Simulation summary

[PBE] spinel cobalt chromite (Fd-3m) (remark: of the electrons alone, at long wavelengths): optical refractive index = 3.31, refractive index anisotropy (Δn) = 0.000